{"formula": "Ba2NbO(PO4)2F", "sg": "P2_1", "xc": "DFT (r2SCAN)", "remark": "signs depend on the cell's orientation", "Pockels coefficient (r22) [pm/V]": -1.51, "Pockels coefficient (r12) [pm/V]": 0.91, "Pockels coefficient (r43) [pm/V]": -0.80, "Pockels coefficient (r32) [pm/V]": -0.32, "Pockels coefficient (r61) [pm/V]": 0.29, "Pockels coefficient (r63) [pm/V]": -0.20}
{"formula": "Zn3In2Te6", "sg": "R3", "xc": "r²SCAN and r²SCAN+rVV10", "remark": "signs depend on the cell's orientation", "Pockels coefficient (r33) [pm/V]": -7.95, "Pockels coefficient (r13) [pm/V]": 2.73, "Pockels coefficient (r51) [pm/V]": 2.03, "Pockels coefficient (r11) [pm/V]": -0.44, "Pockels coefficient (r41) [pm/V]": 0.10, "Pockels coefficient (r22) [pm/V]": -0.03}
{"formula": "ZnInAlTe3Se", "sg": "P1", "xc": "r²SCAN and r²SCAN+rVV10", "remark": "signs depend on the cell's orientation", "Pockels coefficient (r61) [pm/V]": -0.11, "Pockels coefficient (r13) [pm/V]": -0.06, "Pockels coefficient (r33) [pm/V]": 0.06, "Pockels coefficient (r62) [pm/V]": 0.05, "Pockels coefficient (r21) [pm/V]": 0.03, "Pockels coefficient (r31) [pm/V]": 0.01}
{"formula": "γ-GaSe", "sg": "R3m", "xc": "r²SCAN and r²SCAN+rVV10", "remark": "signs depend on the cell's orientation", "Pockels coefficient (r22) [pm/V]": -2.12, "Pockels coefficient (r33) [pm/V]": 0.30, "Pockels coefficient (r51) [pm/V]": 0.17, "Pockels coefficient (r13) [pm/V]": 0.13}
{"formula": "MgCdZn2S4", "sg": "I-42m", "xc": "DFT (r2SCAN)", "remark": "signs depend on the cell's orientation", "Pockels coefficient (r63) [pm/V]": -1.84, "Pockels coefficient (r41) [pm/V]": -1.69}
{"formula": "Al4SnO7", "sg": "Pmn2_1", "xc": "DFT (r2SCAN)", "remark": "signs depend on the cell's orientation", "Pockels coefficient (r33) [pm/V]": -2.07, "Pockels coefficient (r42) [pm/V]": -1.68, "Pockels coefficient (r13) [pm/V]": -1.34, "Pockels coefficient (r51) [pm/V]": -1.33, "Pockels coefficient (r23) [pm/V]": -1.30}
{"formula": "ZnGa2Se2S2", "sg": "P1", "xc": "DFT (r2SCAN)", "remark": "signs depend on the cell's orientation", "Pockels coefficient (r33) [pm/V]": -0.17, "Pockels coefficient (r31) [pm/V]": 0.15, "Pockels coefficient (r12) [pm/V]": -0.11, "Pockels coefficient (r61) [pm/V]": -0.08, "Pockels coefficient (r21) [pm/V]": -0.05, "Pockels coefficient (r62) [pm/V]": -0.01}